First-principles data

Within r²SCAN+rVV10, O₆RbTe₂Tl₃ (P2₁, no. 4) is found to have a crystal density of 7.20 g/cm³, an energy above the convex hull of competing phases of 24 meV atom⁻¹ and a cohesive energy per atom of 3.65 eV per atom. Cs2TlBiCl6 (R-3) was studied in r²SCAN, of the electrons alone, where its birefringence magnitude equals 0.039 and its refr. index equals 1.856. Cs₃SbTe₃ (R3m, no. 160) was studied in DD-RSH-CAM with spin-orbit coupling, where its computed minimum direct energy gap less the fundamental gap with the dielectric-dependent range-separated hybrid DD-RSH-CAM equals 0.18 eV. B₂F₇Rb (C2, no. 5) was studied in r²SCAN (remark: without LO-TO splitting), where its ω_max(Γ) equals 1230 1/cm. As₂CuLi₅ (P-6m2, no. 187) was studied in HSE06, where its computed energy band gap equals 0.00 eV. Within r²SCAN, N₄WZn₃ (Pmn2₁, no. 31) (temperature: 300) is found to have a phonon thermal conductivity κph in the direction where it is highest, from the Boltzmann equation with r2SCAN at 300 K of 40.25 W/m·K, a directionally averaged lattice thermal conductivity κl at 300 K for a monoisotopic composition (Peierls–Boltzmann equation, r2SCAN) of 42.72 W/m·K, a four-phonon scattering fraction for heat-carrying modes at 300 K from the Boltzmann transport equation with r2SCAN of 8 % and a phonon mean free path at 50% cumulative lattice thermal conductivity at 300 K (BTE, r2SCAN) of 213.5 nm. OsPTi (P-62m, no. 189) was studied in r²SCAN, where its formation energy per atom equals -0.91 eV per atom. P₃Rb₃S₈Sn (Cmcm, no. 63) was studied in HSE06, where its computed direct band gap equals 2.41 eV. Experimentally, SrZrO3 (Pnma) has a formation enthalpy of -422.6 kcal/mol, or -3.665 eV/atom (298 K). SrZrO₃ (strontium zirconate) (P4mm, no. 99) was studied in r²SCAN, where its formation energy per atom equals -3.55 eV per atom. Within r²SCAN, PdPtRa₂ (P-3m1, no. 164) is found to have a crystal density of 9.55 g/cm³, an energy above the convex hull of competing phases of -1 meV atom⁻¹, a cohesive energy per atom of 3.81 eV per atom and a DOS at the Fermi level of 0.21 per eV per atom. Within r²SCAN, GePd₂Ra (Pmmn, no. 59) is found to have a total magnetic moment per atom of 0.00 μB/atom. Within r²SCAN, B₂DyIr₃ (P6/mmm, no. 191) is found to have a shear modulus G of 136 GPa and a Young's modulus of elasticity of 348 GPa.